Calculated properties

Q: What does r²SCAN give for O vacancy in amorphous Ga–Zn–O with a cation ratio Ga:Zn of 1:5 (28 sampled sites that can trap electrons, Fermi level at the conduction band minimum) (remark: a learned potential made the glass; not checked against measurements)?
A: The share of sites whose stable charge is 0 is 54 % and the share of sites whose stable charge is +2 is 46 %.

Q: What does binary-encounter-Bethe (BEB) theory on Hartree-Fock orbitals with an ωB97M-V threshold give for gaseous ZnCl(NMe2) (name: chloro(dimethylamido)zinc) (remark: this method missed its lab check)?
A: The peak total electron-impact ionization cross section is 13.5 Å².

Task: estimate the PBEsol ΔSCF on r²SCAN+rVV10 geometries result for a surface Mg atom (bonded to 5 O, and to N of the adsorbate; 0.1 Å above the adsorbate-free surface's top heavy atom; Mg-O 2.07 to 2.22 Å, Mg-adsorbate N 2.18 Å; one of 2 alike) beside intact adsorbed W(NtBu)2(NMe2)2 on bare, unpassivated (100) MgO (coverage 0.57 per nm²) (remark: its lab check passed, but had no case like this).
Answer: core-level Mg 2p3/2 binding-energy shift (relative to the substrate's own line) 0.14 eV

Task: estimate the rev-vdW-DF2 result for the reaction MoH2Cp2* → MoHCp2* + H* on Mo(110) precovered with 4.6 NH per nm² (1.75 nm² cell) (remark: this method missed its lab check on clean surfaces' barriers).
Answer: energy of the transition state less that on the clean surface, both relative to the gas 0.65 eV